Task: estimate the PBE result for tetragonal strontium scandium niobium oxide Sr$_{2}$ScNbO$_{6}$ (P4/mmm, No. 123) (remark: doubtful: it includes the strain energy of another functional's geometry).
Answer: formation energy -3.07 eV per atom

Task: estimate the PBE result for tetragonal Hf-Mn-Ni-In compound HfMnNi$_{2}$In (P4$_{2}$/mnm, No. 136).
Answer: formation energy -0.19 eV per atom

Task: estimate the PBE result for rhombohedral Al$_{4}$C$_{2}$Si (R3m, No. 160) (remark: doubtful: it includes the strain energy of another functional's geometry).
Answer: formation energy 0.16 eV per atom

Q: What does PET-OMat-S (machine-learned potential) give for orthorhombic Ni-Au-Zn compound Ni$_{5}$AuZn$_{6}$ (Pmmm, No. 47)?
A: The formation energy is -0.24 eV per atom.